Computed values

Task: estimate the MACE-MPA-0 (machine-learned potential) result for ordered LaNi<sub>4</sub>In<sub>0.5</sub>Ga<sub>0.5</sub> in P-6m2, #187.
Answer: elastic stiffness constant C<sub>44</sub> 48.13 GPa, VRH Poisson's ratio 0.328, polycrystalline longitudinal elastic wave velocity v<sub>l</sub> 4.721 km s⁻¹, speed of sound (shear waves, polycrystal) 2.390 km s⁻¹ and elastic-constant Debye temperature T<sub>D</sub> 318.9 K

Q: What does SevenNet-0 (machine-learned potential) give for CuCaSi in P-62m, #189?
A: The elastic stiffness constant C<sub>44</sub> is 38.81 GPa, the VRH Poisson's ratio is 0.328, the polycrystalline longitudinal elastic wave velocity v<sub>l</sub> is 5.413 km s⁻¹, the speed of sound (shear waves, polycrystal) is 2.738 km s⁻¹ and the elastic-constant Debye temperature T<sub>D</sub> is 344.2 K.